First-principles data

PBEsol run on GaInScN3 (Cc), Ti_Sc center, substituted fraction x = 1/6 finished: substitutional energy = 1.2 eV
r2SCAN run on CoV5 (Cmmm), (010) face, thickness t = 6.1 Å finished: density of electronic states g(E) within roughly 0.2 eV on either side of the Fermi level = 1.440 states/eV per atom